Simulation summary

1. Au₄K₄S₇Se (space group Imm2, #44): HSE06 mixing enthalpy with respect to P4/mbm KAuSe₂ and P4/mbm KAuS₂ 2.299 meV atom⁻¹